Compound, System, Method, Remark, Result
N2H4* + O* → NH2NH* + OH* over Mo(110) at an O precoverage of 6.2 per nm², slab cell with a surface area of 1.12 nm², rev-vdW-DF2, this method missed its lab check on clean surfaces' barriers, "energy barrier measured from the isolated adsorbed reactants 0.80 eV; E_a,rev (from separately adsorbed products) 1.33 eV; transition-state energy relative to that on the clean surface, both referenced to the gas phase 0.51 eV"
reaction Ru(cymene)(chd)* + O* → Ru(cyclo[CH2CHCHCHCHCH])(cymene)* + OH* on Ru(10-11), "chd: 1,3-cyclohexadiene, cymene: p-cymene", RPBE//rev-vdW-DF2, -, energy barrier measured from the isolated adsorbed reactants 2.13 eV
reaction acac* + HI* → Hacac* + I* on Ir(111), "Hacac: acetylacetone (enol), acac: acetylacetonate", r²SCAN+rVV10//rev-vdW-DF2, "the same calculation in rev-vdW-DF2 missed its lab check; the path may rise further; only an estimate, as no saddle converged", energy barrier measured from the isolated adsorbed reactants 0.71 eV
the reaction TaH2* + H* → TaH* + H2* on N-terminated ε-TaN(10-11), -, rev-vdW-DF2, this method missed its lab check; freeing the products takes more than this barrier; an earlier saddle may be higher; a reactant or product has no intact minimum, energy barrier measured from the isolated adsorbed reactants 1.53 eV
reaction TaBr5* + H* → TaBr4* + HBr* on Al-terminated Al3Ta(110), -, optB88-vdW//rev-vdW-DF2, "the same calculation in rev-vdW-DF2 missed its lab check; close to its periodic image, so may depend on the cell's size; probably too high; only an estimate, as no saddle converged", energy barrier measured from the isolated adsorbed reactants 0.39 eV
the reaction AlCl3* + ScI3* → AlCl3I* + ScI2* on Al/Sc-terminated Al3Sc(111), -, rev-vdW-DF2, "this method missed its lab check; only an estimate, as no saddle converged; further bonds break past the saddle; the top lies below the separated reactants or products", energy barrier measured from the isolated adsorbed reactants 0.90 eV
the reaction hfac* + N2H4* → Hhfac* + NH2NH* on Rh(211), "Hhfac: hexafluoroacetylacetone (enol), hfac: hexafluoroacetylacetonate", RPBE//rev-vdW-DF2, a lower minimum lies just before the saddle, energy barrier measured from the isolated adsorbed reactants 0.14 eV
the reaction CH3CH2OH* + N(CH3)2* → HN(CH3)2* + CH3CH2O* on W(110), -, optB88-vdW//rev-vdW-DF2, the same calculation in rev-vdW-DF2 missed its lab check, energy barrier measured from the isolated adsorbed reactants 0.42 eV
reaction Al(CH3CH(CH2)CH3)* + H* → Al* + CH3CH(CH3)CH3* on Al-terminated RuAl(100), -, optB88-vdW//rev-vdW-DF2, the same calculation in rev-vdW-DF2 missed its lab check; a lower minimum lies just before the saddle, energy barrier measured from the isolated adsorbed reactants 1.40 eV
Al(CH3)2(ads) + TiCl4(ads) → Al(CH3)2Cl(ads) + TiCl3(ads) on Al-terminated γ-TiAl(110), -, rev-vdW-DF2, "this method missed its lab check; only an estimate, as no saddle converged", energy barrier measured from the isolated adsorbed reactants 0.39 eV
reaction Rh(Cp)* + H* → Rh* + CpH* on Al/Rh-terminated RhAl(110), -, RPBE//rev-vdW-DF2, "the saddle has no imaginary mode on a rigid slab; the saddle is only one stage's, and another may be higher; DFT didn't follow the whole path", energy barrier measured from the isolated adsorbed reactants 1.95 eV
reaction Ni(Me-amd)* + H* → Ni* + HMe-amd* on Si-terminated NiSi2(111), "HMe-amd: N,N'-dimethylacetamidine, Me-amd: N,N'-dimethylacetamidinate", r²SCAN+rVV10//rev-vdW-DF2, the same calculation in rev-vdW-DF2 missed its lab check, energy barrier measured from the isolated adsorbed reactants 1.79 eV